Simulation summary

Formula, Case, Theory, Remark, "ETS − EIS, with the reactants adsorbed separately as the initial state [eV]"
the reaction Ir(MeCp)(chd)* + O* → Ir(chd)* + cyclo[C(CH3)(O)CHCHCHCH]* on Ir(111), "chd: 1,3-cyclohexadiene", rev-vdW-DF2, "this method missed its lab check; the path may rise further; only an estimate, as no saddle converged", 0.58
elementary step acac* + CH3OH* -> Hacac* + CH3O* on the Mo(110) surface, "Hacac: acetylacetone (enol), acac: acetylacetonate", r2SCAN+rVV10//rev-vdW-DF2, the same calculation in rev-vdW-DF2 missed its lab check; a lower minimum lies just before the saddle, 0.16
reaction Ru(acac)3* + O* → Ru(acac)2* + CH3C(O)2CHC(CH3)O* on Ru(0001) precovered with 5.0 O per nm², "1.59 nm² cell, acac: acetylacetonate", rev-vdW-DF2, "this method missed its lab check on clean surfaces' barriers; the barrier may be far too high, as the path may not begin at the reactant's lowest pose; the barrier may be too low, as DFT didn't follow the whole path; DFT didn't follow the whole path", 1.68
reaction Rh(cod)(Cp)* + O* → Rh(cyclo[CH2CH2CHCHCH2CHCHCH])(Cp)* + OH* on Rh(111) precovered with 5.1 O per nm², "1.57 nm² cell, cod: 1,5-cyclooctadiene", rev-vdW-DF2, this method missed its lab check on clean surfaces' barriers, 1.39
the reaction NH3* + O* → NH2* + OH* on Al/Sc-terminated Al3Sc(111), -, r2SCAN+rVV10//rev-vdW-DF2, the same calculation in rev-vdW-DF2 missed its lab check, 1.22
reaction Ti(N(CH3)2)2(CH3)Cl* + H* → Ti(N(CH3)2)2Cl* + CH4* on Al-terminated Al3Ti(110), -, RPBE//rev-vdW-DF2, -, 0.58
the reaction AlH(CH3)2Cl* + Ti(CH3)Cl2* → Al(CH3)2Cl* + TiH(CH3)Cl2* on Al-terminated γ-TiAl(110), -, r2SCAN+rVV10//rev-vdW-DF2, "the same calculation in rev-vdW-DF2 missed its lab check; a bond is so stretched that an adsorbate may be little more than its pieces; the energy of spin polarization is rev-vdW-DF2's; the saddle is only one stage's, and another may be higher; the barrier may be far too high, as the path may not begin at the reactant's lowest pose; the path may not begin at the reactant's pose; DFT didn't follow the whole path; the slab's lower magnetic state isn't used", 0.34